Calculated properties

1. 4-atom Fe cluster on bare Ti-terminated TiN(111), most stable flat-lying geometry: DFT-PBEsol (remark: the slab's magnetism may be an artefact; its magnetic state differs between methods) shortest Fe-Fe distance in the cluster 2.28 Å, shortest bond length to surface Ti 2.36 Å, Bader charge transfer from the cluster to the support (positive when the cluster loses electrons) -2.09 e, total Hirshfeld spin moment of the cluster 9.6 μB, E_adh (vs. isolated cluster at its as-adsorbed geometry, positive if bound) 11.01 eV
2. cluster of 2 Fe atoms on a WSe₂ monolayer, most stable flat-lying geometry: r2SCAN+rVV10 (remark: the flat form isn't level) shortest Fe-Fe distance in the cluster 2.21 Å, shortest bond length to surface Se 2.31 Å, Bader charge transfer from the cluster to the support (positive when the cluster loses electrons) 0.53 e, total Hirshfeld spin moment of the cluster 6.2 μB, E_adh (vs. isolated cluster at its as-adsorbed geometry, positive if bound) 1.50 eV
3. cluster of 2 Fe atoms on a MoS₂ monolayer, most stable flat-lying geometry: r2SCAN+rVV10 shortest Fe-Fe distance in the cluster 2.66 Å, shortest bond length to surface S 2.07 Å, Bader charge transfer from the cluster to the support (positive when the cluster loses electrons) 1.22 e, total Hirshfeld spin moment of the cluster 4.8 μB, E_adh (vs. isolated cluster at its as-adsorbed geometry, positive if bound) 2.93 eV
4. Fe_2 cluster on graphene, most stable flat-lying geometry: r2SCAN+rVV10 shortest Fe-Fe distance in the cluster 2.39 Å, shortest bond length to surface C 2.25 Å, Bader charge transfer from the cluster to the support (positive when the cluster loses electrons) 0.95 e, total Hirshfeld spin moment of the cluster 6.6 μB, E_adh (vs. isolated cluster at its as-adsorbed geometry, positive if bound) 1.06 eV
5. Fe cluster with 3 atoms on W(110), most stable flat-lying geometry: r2SCAN+rVV10 shortest Fe-Fe distance in the cluster 2.56 Å, shortest bond length to surface W 2.40 Å, Bader charge transfer from the cluster to the support (positive when the cluster loses electrons) -0.01 e, total Hirshfeld spin moment of the cluster 9.2 μB, E_adh (vs. isolated cluster at its as-adsorbed geometry, positive if bound) 10.36 eV